Compound; Symmetry; Method; Calculated smallest direct gap [eV]
AlB5N6; Amm2; HSE06; 4.396